GGA-PBEsol run on YRhBC (space group P4/nmm), N substituting for C, 1 in 8 finished: near-Fermi-level density of states (DOS, window half-width ≈ 0.4 eV) = 0.403 states/eV per atom
r²SCAN run on AgPdRb2F6 (space group No. 139), neutral F vacancy (VF) (site 2 of 2), supercell of 30 atoms finished: near-Fermi-level density of states (DOS, window half-width ≈ 0.4 eV) = 0.234 states/eV per atom
r2SCAN+rVV10 run on Pd5Ti3 (space group No. 123) finished: near-Fermi-level density of states (DOS, window half-width ≈ 0.4 eV) = 0.689 states/eV per atom
BLYP run on In4PdSr (space group No. 63) finished: near-Fermi-level density of states (DOS, window half-width ≈ 0.4 eV) = 0.411 states/eV per atom
r²SCAN run on PdFe15 (space group No. 221), neutral Fe vacancy (VFe) (site 1 of 4), supercell of 32 atoms finished: near-Fermi-level density of states (DOS, window half-width ≈ 0.4 eV) = 0.639 states/eV per atom, spin polarisation in the vicinity of the Fermi level = -61.66 %, cell spin magnetic moment = 80.06 μB, maximum spin magnetic moment on a single atom = 3.003 μB
GGA-PBEsol run on Y3SnTe2 (space group C2/c), I substituting for Te (site 2 of 2), 1 in 12 finished: near-Fermi-level density of states (DOS, window half-width ≈ 0.4 eV) = 0.357 states/eV per atom
BEEF-vdW run on Mo3NbS7Se (space group No. 8), neutral Mo vacancy (VMo) (next to 6 S), supercell of 24 atoms (remark: doubtful: the cell, or its vacuum, may be too small for this result) finished: near-Fermi-level density of states (DOS, window half-width ≈ 0.4 eV) = 0.178 states/eV per atom
DFT-LDA run on Ba2Ag (space group P31m), neutral Ag vacancy (site 1 of 2), 27-atom cell finished: near-Fermi-level density of states (DOS, window half-width ≈ 0.4 eV) = 1.104 states/eV per atom
HSE12s run on La5InAl4 (space group P4/mmm) finished: near-Fermi-level density of states (DOS, window half-width ≈ 0.4 eV) = 0.359 states/eV per atom
r²SCAN run on ordered ScTe0.5S0.5 (space group No. 194), neutral Sc vacancy (VSc), supercell of 32 atoms finished: near-Fermi-level density of states (DOS, window half-width ≈ 0.4 eV) = 0.418 states/eV per atom
LAK run on TiMoAlC (space group P63mc), neutral Mo vacancy, 32-atom cell finished: near-Fermi-level density of states (DOS, window half-width ≈ 0.4 eV) = 0.416 states/eV per atom
r2SCAN+SOC run on rock-salt zirconium nitride (space group No. 225), Ca at the Zr position (CaZr), 1/27 substitution finished: near-Fermi-level density of states (DOS, window half-width ≈ 0.4 eV) = 0.293 states/eV per atom
r2SCAN+SOC run on PtRh3 (space group No. 194), neutral Pt vacancy (VPt), supercell of 24 atoms finished: near-Fermi-level density of states (DOS, window half-width ≈ 0.4 eV) = 1.645 states/eV per atom
MS-B86bl run on A15 Mo3Si (space group Pm-3n), Re substituting for Si, 1 in 8 finished: near-Fermi-level density of states (DOS, window half-width ≈ 0.4 eV) = 0.587 states/eV per atom
DFT-LDA run on Ta5Ti3C8 (space group R3m), Si substituting for C (site 8 of 8), 12.5% Si finished: near-Fermi-level density of states (DOS, window half-width ≈ 0.4 eV) = 0.372 states/eV per atom
DFT-LDA run on Cr23C6 (space group Fm-3m) finished: near-Fermi-level density of states (DOS, window half-width ≈ 0.4 eV) = 0.859 states/eV per atom